| formula | symmetry | case | theory | remark | result |
|---|---|---|---|---|---|
| β-Si3N4 | P63/m | C on Si's site next to Ti on Si's site, net spin 1 μB at charge +1 and 0 μB at charge 0, in a metastable form at charge 0 | DD-r²SCAN | - | mass-weighted structural difference ΔQ = (Σ mi ΔR_i²)^½ between charge states +1 and 0 1.27 amu^½ Å; largest single-atom relaxation between charge states +1 and 0 0.14 angstrom |
| bare aluminum (111) substrate | - | band of the rock of CH3 bonded to N (mixed with the motion of the slab's own bonds; Al-N stretch of N bonded to Al and two C; the 4th highest in wavenumber of 4 such; one mode per cell) at the reacting site after the step SiMe3(NMe2) → SiMe3* + NMe2*, cell area 1.1 nm² | rev-vdW-DF2 | such values missed their lab check in r2SCAN+rVV10; the product may have lower forms | harmonic wavenumber 361 cm⁻¹ |
| rutile GeO2 | - | N substituting for O (NO), total spin moment of 0 μB in the +5 charge state and 1 μB in the +4 charge state, with a metastable structure in the +4 charge state | HISS | it has rearranged away from the named sites; the same atoms are lower as another defect; an unsure charge correction; this method missed its lab check | transition level (+5/+4) above Ev 3.28 eV; transition level (+5/+4) below Ec 1.76 eV |
| Pt2Si (platinum silicide) | I4/mmm | substrate-free layer, 3.08 nm thick, parallel to the (001) plane, 21-atomic-layer slab, Si termination on both surfaces, 300 K, current ∥ [110] | DFT-r2SCAN | not checked against measurements | ballistic conductance divided by width (Gb/W) 14.7 G₀/nm; ballistic conductance per unit cross-sectional area 0.369 ×10¹⁵ S/m²; specific ballistic conductance (G/A) divided by its bulk value 0.685; ratio of electrical conductivity to that of the bulk for a common constant relaxation time 0.532 |
| the gas-phase oxidative addition Mo(CH2CHCHCH2)2 + NH3 → MoH(CH2CHCHCH2)2(NH2) | - | - | PW6B95-D3(BJ)//ωB97X-D3(BJ) | the same calculation in ωB97M-V missed its lab check on transition metals' reaction enthalpies | reaction enthalpy ΔHr (298 K) -96.5 kJ mol⁻¹ |
| F-43m GaSb host with scandium incorporated at 3.12% of the gallium lattice positions (5.5×10²⁰ cm⁻³) | - | periodically repeated neutral impurity, at the pure host's r2SCAN+rVV10 lattice constants, SOC not included | TASK on r²SCAN geometries | not checked against measurements | dopant-induced VB edge shift (host-core reference) -0.078 eV; Bloch character retained by the valence band edge 95 %; Sc character of the VBM 3.9 %; CBM shift upon doping, with host-core alignment 0.062 eV; conduction-band-edge spectral weight after doping 90 %; fraction of the conduction band edge state on scandium 0.0 % |
| reaction AlH(iPr-amd)* → Al(iPr-amd)* + H* on Al/Cu-terminated η2-CuAl(001) (axes b < c < a) | - | iPr-amd: N,N'-diisopropylacetamidinate | optB88-vdW//rev-vdW-DF2 | the same calculation in rev-vdW-DF2 missed its lab check; the barrier may be far too high, as the path may not begin at the reactant's lowest pose | forward activation barrier from the adsorbed reactant 1.08 eV |
| O vacancy near the interface of a-Al2O3 on ML WSe2 | - | interface 2, depth 4.9 Å into a-Al2O3, 3 aluminum neighbors | HSE06+D3(BJ) | one site in one model; not converged with the cell's size; a lower structure may be missing; this method missed its lab check | Et − EV (+2/0, ML WSe2) 1.27 eV; (+2/0) CTL below the CBM of monolayer WSe2 0.48 eV; Et − Ev (+2/0), a-Al2O3 3.56 eV; energy from the +2/0 transition level up to the amorphous Al2O3 CBM 1.88 eV |
| reaction Co(iPr-dad)2* → Co(iPr-dad)* + iPr-dad* on Co/Si-terminated CoSi(100) precovered with 2.6 CH3 per nm² | - | 1.56 nm² cell, iPr-dad: 1,4-diisopropyl-1,4-diazabutadiene | harmonic transition-state theory on RPBE//rev-vdW-DF2 | the program warned about an electronic state; no saddle, and the path may rise further; may be too fast, as any rise to the separated fragments isn't counted; the reactant is unbound in this method, so this means little | log10 of the rate constant of the forward reaction in s⁻¹ at 200 °C -10.2; log10 of the rate constant of the forward reaction in s⁻¹ at 300 °C -6.4; log10 of the rate constant of the forward reaction in s⁻¹ at 400 °C -3.7 |
| non-crystalline Ga-Zn oxide of metal composition Ga:Zn = 1:1 | - | Zn atom (bonded to 4 O; 3.40 Å from the defect) at an O vacancy (charge +2; the missing O was bonded to 2 Ga and 1 Zn; nearest metals Ga at 1.9 Å, Zn at 2.0 Å, Ga at 2.7 Å, Ga at 3.3 Å and Zn at 3.4 Å) | DFT-r2SCAN | not checked against measurements; a learned potential made the glass; without the cell's charged background, about 0.2 eV higher per unit of positive charge; with the core hole its sign may differ | initial-state zinc 1s core-electron binding energy minus its mean value in the film without defects 0.64 eV; initial-state Zn 1s core-level binding energy shift relative to the same atom in the defect-free structure 0.03 eV |
| the reaction CCHCH2CHCCH2CH2CO* + O* → CCHCH2CHCCHCH2CO* + OH* on Pt(111) | - | - | harmonic transition-state theory on rev-vdW-DF2 | this method missed its lab check on barriers | log10 of the forward reaction rate per site in s⁻¹ at unit coverages and 200 °C -0.8; log10 of the forward reaction rate per site in s⁻¹ at unit coverages and 300 °C 1.7; log10 of the forward reaction rate per site in s⁻¹ at unit coverages and 400 °C 3.5; log10 of the reverse rate constant in s⁻¹ at 300 °C, per site at unit coverages 1.6 |
| non-crystalline Ga-Zn oxide of metal composition Ga:Zn = 5:1 | - | O atom (bonded to 2 Ga and 1 Zn; 3.61 Å from the defect) at interstitial H (charge -1; as a hydroxyl; nearest metals Zn at 2.5 Å, Ga at 2.5 Å, Ga at 2.6 Å, Ga at 2.6 Å and Ga at 2.8 Å) | HSE06 on r²SCAN geometries | such values missed their lab check; a learned potential made the glass; metals trap two of the electrons | ¹⁷O quadrupole coupling C_Q (eQV_zz/h) 5.80 MHz |
| non-crystalline Ga-Zn oxide of metal composition Ga:Zn = 1:2 | - | Ga atom (bonded to 4 O at 1.81 to 1.97 Å), melt-quench model no. 3, without defects | HSE06 on r²SCAN geometries | such values missed their lab check; a learned potential made the glass | C_Q (e²qQ/h) of ⁷¹Ga 26.4 MHz |
| Si dangling bond with three C neighbors and an added Cl atom near the polar 4H-SiC/SiO2 interface in model 3 | - | 0.7 Å inside 4H-SiC from interface 1, SiO2/4H-SiC on the (0001) Si face | DFT-r2SCAN | one site in one model; shallow levels aren't counted; a lower structure may be missing; its depth differs with its charge | stable charge state q for all Fermi levels in the 4H-SiC gap 0.00 e |
| bare Cu(111) slab | - | Cu atom (in C10H14CuO4; bonded to 2 O and C, and to 3 Cu of the surface) of the adsorbed product of the step Cu(acac)2 → Cu(acac)* + acac*, adsorption density 1.14 nm⁻² | r²SCAN ΔSCF on r²SCAN+rVV10 geometries | not checked against measurements; the product may have lower forms; less sure for a transition metal in a compound | core-level Cu 2p3/2 binding-energy shift (relative to Cu bonded to 2 O and 2 C in gaseous Cu(hfac)(vtms), after adding the adsorbate-free surface's work function) -2.96 eV; initial-state part of the Cu 2p3/2 shift (relative to Cu bonded to 2 O and 2 C in gaseous Cu(hfac)(vtms), after adding the adsorbate-free surface's work function) -0.43 eV; final-state (screening) part of the Cu 2p3/2 shift (relative to Cu bonded to 2 O and 2 C in gaseous Cu(hfac)(vtms), after adding the adsorbate-free surface's work function) -2.53 eV |
| amorphous In-Ga oxide (In:Ga = 1:1) | - | O atom (bonded to 1 In and 2 Ga; 3.98 Å from the defect) at interstitial H (charge +1; as a hydroxyl; nearest metals Ga at 2.5 Å, In at 2.6 Å, In at 2.9 Å, Ga at 3.1 Å and Ga at 3.2 Å) | HSE06 on r²SCAN geometries | such values missed their lab check; a learned potential made the glass | ¹⁷O quadrupole coupling C_Q (eQV_zz/h) 6.80 MHz |
| the reaction HCOOH* → CHOH* + O* on Mo(321) precovered with 2.7 CH2CHCH2 per nm² | - | 1.11 nm² cell | RPBE//rev-vdW-DF2 | any barrier to entering the layer is left out | ETS − E(gas-phase reactant) -0.17 eV |
| one Re atom on free-standing monolayer 1H-MoS2 with Re in place of one Mo | - | - | rev-vdW-DF2 on r²SCAN+rVV10 geometries | not checked against measurements; assumes that the spin changes freely | ΔE‡ for passage through the sheet, relative to the landing site 2.77 eV |
| SiH2Cl2(ads) → SiH2Cl(ads) + Cl(ads) on Si-terminated NbSi2(10-12) at an Cl precoverage of 9.1 nm⁻² | - | surface cell area 1.53 nm² | RPBE//rev-vdW-DF2 | the layer has a lower arrangement that the search missed; the surface itself rearranges; counts from the reactant's rearranged layer; the top may be too high, as its layer is in a higher form than the reactant's; the search may have missed a lower arrangement of the layer; may include a further rebuilding of the surface; any barrier to entering the layer is left out; only an estimate, as no saddle converged | ETS − E(gas-phase reactant) 3.15 eV |
| amorphous In-Ga oxide (In:Ga = 2:1) | - | O atom (bonded to 3 In and 1 Ga; 2.57 Å from the defect) at an O vacancy holding one H (charge +1; as H on metal; the missing O was bonded to 2 In and 2 Ga; nearest metals Ga at 2.0 Å, In at 2.0 Å, In at 2.2 Å, Ga at 2.5 Å and Ga at 3.7 Å) | DFT-r2SCAN | not checked against measurements; a learned potential made the glass; without the cell's charged background, about 0.2 eV higher per unit of positive charge; with the core hole its sign may differ | initial-state oxygen 1s core-electron binding energy minus its mean value in the film without defects 0.31 eV; initial-state O 1s core-level binding energy shift relative to the same atom in the defect-free structure 0.24 eV |
| ordered Hf0.5Zr0.5O2 | Pc | Sc–vacancy defect pair (ScHf–VO), at an O site coordinated by 2 Hf and 1 Zr (mean distance 2.11 Å), magnetic moment 1 μB in charge state 0 and 0 μB in charge state -1, metastable configuration in charge state -1 | DFT-r2SCAN | such values missed their lab check | relaxation energy in charge state 0, from the equilibrium geometry of charge state -1 0.82 eV; SHR in charge state 0, from the geometry of charge state -1 21; effective harmonic phonon energy of the q = 0 potential energy curve in the 0/-1 configuration coordinate diagram 31 meV; relaxation energy in charge state -1, from the equilibrium geometry of charge state 0 0.73 eV; SHR in charge state -1, from the geometry of charge state 0 19; effective harmonic phonon energy of the q = -1 potential energy curve in the 0/-1 configuration coordinate diagram 29 meV |
| non-crystalline Ga-Zn oxide of metal composition Ga:Zn = 2:1 | - | Zn atom (neighbours O at 1.92, 1.93, 1.94 and 2.05 Å; nearest metal Ga at 2.97 Å), melt-quench model no. 8, without defects | r²SCAN ΔSCF | not checked against measurements; a learned potential made the glass | core-electron binding energy shift ΔCEBE of Zn 2p from the Zn mean in the defect-free film -0.14 eV |
| interstitial In near the interface of amorphous Al2O3 on amorphous InGaZn4O7 | - | 4.5 Å into the amorphous Al2O3 from interface 2, bonded to 6 O at charge +3, bonded to 1 Al + 1 O at charge +1, Fermi level at the VBM of amorphous InGaZn4O7, against tetragonal In | HISS | one site in one model; a hybrid's energy for a metal is a doubtful reference; not checked against measurements | defect formation energy in charge state +3 -8.21 eV; defect formation energy in charge state +2 -3.91 eV; defect formation energy in charge state +1 -0.73 eV |
| CoF2(110) surface | - | reaction Co(hfac)* + F* → Co vacancy + CoF(hfac)(g) at a top Co atom (originally bonded to 5 F), 1.25 nm² surface cell | rev-vdW-DF2//r²SCAN+rVV10 | not checked against measurements; its electronic state is in doubt | ΔE_des of the etch product 3.13 eV |
| V_O–2F complex near the interface of m-HfO2(001) on a-SiO2 | - | distance to interface 1 = 0.7 Å, in m-HfO2 | TASK | one site in one model; a metastable level in HSE06; includes a wider rearrangement of the stack; involves a charge at which the stack's own anions bond to each other; the same calculation in HSE06 missed its lab check | Et − EV (+2/+1, m-HfO2) 0.58 eV |
| GaN (gallium nitride) | - | Al–Li defect pair (AlGa–LiGa), total spin moment of 2 μB in the 0 charge state and 1 μB in the -1 charge state | DFT-r2SCAN | such energies were too low in their lab check | classical (Franck-Condon) emission energy for radiative electron capture at charge 0 1.84 eV; E_opt (vertical), hole photoionization to the valence band from charge 0 0.53 eV |
| transfer of one hydrogen atom from HCOOH* to the surface, leaving COOH*, on Rh(211) initially covered with 1.7 Cp rings/nm² | - | surface cell area 1.78 nm² | r²SCAN+rVV10//rev-vdW-DF2 | not checked against measurements; the search may have missed a lower arrangement of the layer; the slab's lower magnetic state isn't used | reaction energy relative to isolated adsorbed species, without coadsorbate interactions -0.84 eV |
| hydroxylated hexagonal La2O3(0001) at a coverage of 10.0 OH per nm² | - | band of the bend of OH bonded to three La (mixed with the antisymmetric La-O stretch of OH bonded to three La; the 6th highest in wavenumber of 6 such; 6 modes per cell), cell area 1.2 nm² | DFT-PBEsol | such values missed their lab check in r2SCAN+rVV10; one of several forms of this termination | intensity-weighted mean harmonic frequency 422 cm⁻¹ |
| bixbyite In2O3 | Ia-3 | interstitial O, charge -2, C3 symmetry, local vibrational mode: the 2nd highest of 3, mostly of atoms other than the defect's O | HSE06 at r²SCAN's lattice | its lab check passed, but had no case like this | ω_harm (80-site cell, 1 k-point) 691 cm⁻¹ |
| Ni3Si (nickel silicide) | Pm-3m | Al substituting for Ni (AlNi), chemical potentials bounded by the elemental phases or spontaneous vacancy formation, competing compounds not considered | RPBE on r²SCAN geometries | not checked against measurements | defect formation energy of dissolved Al, Ni-rich chemical potentials, bulk Al reference -0.45 eV; defect formation energy of dissolved Al, Si-rich chemical potentials, bulk Al reference -1.01 eV |
| layered hexagonal (held flat) ZnO with In on 8.33% of the cation sites and compensating vacancies on 4.17% of the cation sites | - | stress-free, one quasi-random Zn42In4O48 cell | DFT-PBEsol | the same calculation in HSE06 missed its lab check | calculated bandgap (counting any defect levels) 0.75 eV |
| Si2N2O | Cmc21 | F on O's site next to F on O's site, charge -1, spin 1/2, about Cs symmetry | PBEsol on HSE06 geometries | this charge is never the stable one | combined contribution of all fluorine atoms to the net spin magnetisation 0.17 electrons; combined contribution of all nitrogen atoms to the net spin magnetisation 0.22 electrons; combined contribution of all oxygen atoms to the net spin magnetisation 0.01 electrons; combined contribution of all silicon atoms to the net spin magnetisation 0.59 electrons |